First-principles data

Q: What does r²SCAN+rVV10 give for CN (R-3m)?
A: The atomic volume is 10.9 Å3/atom.

Q: What does DFT (r2SCAN) give for a neutral vacant manganese site in MnRuAs2 (No. 11) (Mn-rich)?
A: The E_f is 0.75 eV.